Computed values

compound, symmetry, system, observed, theory, remark, result
CaZnO2, I4_1/amd, -, -, optB88-vdW, without LO-TO splitting, highest zone-center phonon 499 cm⁻¹
Ba3ZrPb2O9, P4/mmm, -, -, DFT (PBEsol), doubtful, density of states within about 0.4 eV of the Fermi level 0.051 states/eV per atom
NiCoAl, F-43m, -, -, MACE-MPA-0 (machine-learned potential), without LO-TO splitting, highest zone-center phonon 291 cm⁻¹
MgZnO2, P3m1, -1% biaxial strain in the (0001) plane, Mg0.5Zn0.5O (alloy): band gap = 4.5 eV (film), HSE06@PBE, -, calculated band gap 3.48 eV
SnZrNb2S8, P3m1, +0.8% biaxial strain in the (0001) plane, -, PBE+D3(BJ), -, strain normal to the (0001) plane -0.369 %
SiCO4, Cmmm, -, -, PBE+D3(BJ), -, formation energy -0.92 eV per atom
PdNi3, Fm-3m, at 6 GPa, -, MEAM (force field), -, volume 11.7 Å³ per atom
YAuH2O4, Pm, -, -, DFT (r2SCAN), -, density of states within about 0.2 eV of the Fermi level 0.298 states/eV per atom